Simulation summary

monoclinic Mg<sub>3</sub>Br<sub>4</sub>Cl<sub>2</sub> [No. 12] was studied in r2SCAN+rVV10, where its density equals 3.40 g/cc, its decomposition energy (negative if stable) equals 5 meV/atom and its E<sub>coh</sub> per atom equals 3.42 eV atom⁻¹. orthorhombic NiCoFeO<sub>4</sub> [No. 74] was studied in r2SCAN+U, where its atomic volume equals 10.2 A^3/atom.